Crystal & Symmetry & Case & Method & ⁹¹Zr quadrupole coupling constant CQ [MHz] & EFG asymmetry parameter η & Voronoi spin population of the atom [electrons] & PAW-sphere s spin population of the atom [electrons] & p contribution to the site's PAW-sphere spin magnetisation [electrons] & d-orbital spin population in the atom's PAW sphere [electrons] \\
\hline
monoclinic ZrO2 & #14 & silicon incorporated on the zirconium sublattice (SiZr), charge +1, spin 1/2, about C1 symmetry, nucleus: Zr with 7 O at 2.03 to 2.29 Å, 2.12 Å from the atom with the most spin & HSE06 & -20.5 & 0.74 & -0.008 & -0.002 & -0.001 & -0.008 \\